## zinc-blende Si$_{0.5}$Ge$_{0.5}$, silicon monovacancy paired with a phosphorus atom occupying a germanium lattice site, ordered alloy, q = -1, C3v
DFT (r2SCAN) results
remark: the ground state's spin is unsure; another spin is lower in r2SCAN
mean P–Si distance over 3 neighbors of the defect P atom in a 64-site cell with one k-point: 2.305 Å
net integrated spin magnetization: 2 Bohr magnetons

## c-BN, magnesium atom occupying a boron lattice site paired with a carbon atom occupying a boron lattice site, charge -1, spin 1/2, about C1 symmetry, nucleus: C with 3 N at 1.40 to 1.48 Å, part of the defect and with the most spin
r2SCAN on HSE06 geometries results
remark: this charge is never the stable one
spin density integrated over the atom's Voronoi cell: 0.562 electrons

## RuO$_{2}$ [P4$_{2}$/mnm], Ar bound to the O vacancy, Ar adjacent to 3 Ru and 9 O, E$_{f}$(vacancy) included, reference states: Ar gas for the solute, pure O for the removed atom
RPBE on rescaled r2SCAN geometries results
remark: not checked against measurements; run without spin, though r2SCAN would give the crystal moments
solution energy without ZPE correction: 6.92 eV
heat of solution with the ZPE correction calculated in r2SCAN: 6.97 eV

## Si(100)-(2×1) with coadsorbed NH$_{2}$ and H (one pair per dimer, all NH$_{2}$ along one edge of the dimer row), band of the antisymmetric C-H stretch of CH3 bonded to N (the higher in wavenumber of 2 such; 3 modes per cell) at the reacting site after the step N-H* + Hf(NEtMe)4 → N-Hf(NEtMe)3* + HNEtMe, 1.2 nm² surface cell
DFT (PBEsol) results
remark: not checked against measurements; the product may have lower forms
infrared band strength per cell for out-of-plane polarisation: 4.8 km/mol